Simulation summary

Q: What does r²SCAN give for Mg3In4 (Cmmm)?
A: The mean Bader basin volume (Mg) is 8.0 Å³ and the mean Bader basin volume (In) is 34.7 Å³.

Task: estimate the r2SCAN+rVV10 result for C6H4Br2S3 (P2_1/c).
Answer: mean Bader basin volume (C) 9.8 Å³, mean Bader basin volume (H) 6.1 Å³, mean Bader basin volume (S) 24.5 Å³ and mean Bader basin volume (Br) 34.6 Å³

Q: What does r2SCAN+rVV10 give for Rb2PdSe16 (P-4b2)?
A: The mean Bader basin volume (Rb) is 31.6 Å³, the mean Bader basin volume (Pd) is 21.5 Å³ and the mean Bader basin volume (Se) is 29.3 Å³.

Task: estimate the r²SCAN result for Rh3Zn2In2 (C2/m).
Answer: mean Bader basin volume (Rh) 18.2 Å³, mean Bader basin volume (Zn) 13.0 Å³ and mean Bader basin volume (In) 15.6 Å³

Q: What does r2SCAN+rVV10 give for MoO3 (Cmcm)?
A: The mean Bader basin volume (Mo) is 9.0 Å³ and the mean Bader basin volume (O) is 13.4 Å³.

Q: What does r2SCAN+rVV10 give for C17H13NO5 (P-1)?
A: The mean Bader basin volume (C) is 9.5 Å³, the mean Bader basin volume (H) is 5.6 Å³, the mean Bader basin volume (O) is 15.4 Å³ and the mean Bader basin volume (N) is 14.3 Å³.

Q: What does r²SCAN give for ordered BaIn1.5Ga0.5 (Cm)?
A: The mean Bader basin volume (Ba) is 29.7 Å³, the mean Bader basin volume (In) is 32.6 Å³ and the mean Bader basin volume (Ga) is 28.6 Å³.

Q: What does r²SCAN give for NiAu3As8 (R-3)?
A: The mean Bader basin volume (Ni) is 12.2 Å³, the mean Bader basin volume (Au) is 20.5 Å³ and the mean Bader basin volume (As) is 19.4 Å³.

Q: What does r2SCAN+U give for Fr4PuO5 (I4)?
A: The mean Bader basin volume (Fr) is 38.8 Å³, the mean Bader basin volume (Pu) is 17.2 Å³ and the mean Bader basin volume (O) is 17.3 Å³.

Task: estimate the r²SCAN result for SrZnGa2Ge (Imm2).
Answer: mean Bader basin volume (Sr) 19.2 Å³, mean Bader basin volume (Zn) 18.0 Å³, mean Bader basin volume (Ga) 20.5 Å³ and mean Bader basin volume (Ge) 25.2 Å³

Q: What does r²SCAN give for GePN3 (P2_1)?
A: The mean Bader basin volume (Ge) is 8.5 Å³, the mean Bader basin volume (P) is 3.5 Å³ and the mean Bader basin volume (N) is 15.9 Å³.

Q: What does r²SCAN give for Mn2PtSb6 (P-31m)?
A: The mean Bader basin volume (Mn) is 13.5 Å³, the mean Bader basin volume (Pt) is 24.8 Å³ and the mean Bader basin volume (Sb) is 27.6 Å³.

Q: What does r2SCAN+rVV10 give for TlIn3Br8 (C2/m)?
A: The mean Bader basin volume (Tl) is 34.4 Å³, the mean Bader basin volume (In) is 23.6 Å³ and the mean Bader basin volume (Br) is 39.3 Å³.

Task: estimate the r²SCAN result for Sr2ScTaO6 (P2_1/c).
Answer: mean Bader basin volume (Sr) 16.1 Å³, mean Bader basin volume (Sc) 8.1 Å³, mean Bader basin volume (Ta) 8.8 Å³ and mean Bader basin volume (O) 13.6 Å³

Task: estimate the r2SCAN+U+rVV10 result for Rb3Ag2NiBr9 (P-3m1).
Answer: mean Bader basin volume (Rb) 28.7 Å³, mean Bader basin volume (Ag) 16.8 Å³, mean Bader basin volume (Ni) 11.1 Å³ and mean Bader basin volume (Br) 34.1 Å³

Q: What does r²SCAN give for BaSn3Ge (Cm)?
A: The mean Bader basin volume (Ba) is 29.9 Å³, the mean Bader basin volume (Sn) is 32.1 Å³ and the mean Bader basin volume (Ge) is 26.7 Å³.